Computed values

1. Hf5In (Cmmm): r2SCAN meta-GGA modulus of elasticity in shear 47 GPa, Young's modulus E 123 GPa
2. Al₂InN₃ (Cmc2₁): Boltzmann equation in r2SCAN proportion of κL due to wave-like phonon tunnelling at 300 K (Boltzmann equation, r2SCAN) 0.00 %, highest-to-lowest directional ratio of lattice thermal conductivity κl at 300 K obtained by solving the BTE with r2SCAN force constants 1.07, lattice thermal conductivity along the least conductive direction at 300 K (BTE, r2SCAN) 60.91 W m-1 K-1, average frequency-normalised phonon broadening at 300 K at the r2SCAN level 0.4 %, average lattice thermal conductivity at 300 K from the Boltzmann transport equation with r2SCAN 63.72 W m-1 K-1
3. Zn₁₅Th₂Li₂ (R3̄m): r2SCAN meta-GGA ΔHf -0.3 eV/atom
4. W₂V₂TaSi₁₀ (I4/mmm): r2SCAN meta-GGA ΔHf -0.4 eV/atom